- Ru<sub>5</sub>Pt<sub>4</sub> (No. 139), iron replacing platinum, substitution level 1/12: r2SCAN+rVV10 (remark: doubtful: it includes the strain energy of another functional's geometry) ΔE<sub>sub</sub> 0.17 eV
- LaGa<sub>2</sub>Ge<sub>2</sub> (No. 164), neutral interstitial germanium, 30-atom simulation cell, with respect to the elemental phases: PET-OMat-S (machine-learned potential) formation enthalpy 0.76 eV
- Ba<sub>3</sub>Si<sub>2</sub>As<sub>4</sub>(001) surface (No. 15), slab thickness = 6.5 Å: HISS+SOC calculated minimum vertical band gap 1.534 eV
- HfTaNb (P3m1), V substituting for Nb, 1 in 9: r2SCAN+D3(BJ)-ATM+SOC (remark: doubtful: it includes the strain energy of another functional's geometry) ΔE<sub>sub</sub> 0.34 eV
- Ga<sub>2</sub>AlAsTe<sub>3</sub>(010) surface (No. 8), slab thickness = 10.2 Å: HSE03 E<sub>vac</sub> − E<sub>VBM</sub> 5.18 eV
- Mg<sub>2</sub>Rh<sub>3</sub>In (No. 123): GGA-PBEsol DOS within ~0.2 eV of E<sub>F</sub> 0.452 states/eV per atom
- wurtzite ZnO (No. 186), zirconium replacing zinc, substitution level 1/18: GGA-PBEsol R(589 nm) 3.620 %, index of refraction n for 589 nm light 1.461, extinction coefficient κ (λ = 589 nm) 0.085, index of refraction n for 193 nm light 2.036, extinction coefficient κ (λ = 193 nm) 0.823
- CsZnInCl<sub>6</sub>(11-20) surface (No. 149), slab thickness = 12.9 Å: BEEF-vdW (remark: doubtful: it includes the strain energy of another functional's geometry) surface energy 0.09 J/m^2